Calculated properties

HISS + one-dimensional multiphonon theory with HSE06 coupling run on alpha-Al2O3, Si-on-Al substitution, net spin moment: 0 μB for charge -1, 1 μB for charge -2 (remark: it has rearranged away from the named sites; such values missed their lab check badly, and real capture can be far faster) finished: direct multiphonon electron capture cross-section at 300 K, charge state -1 = 2e-22 cm²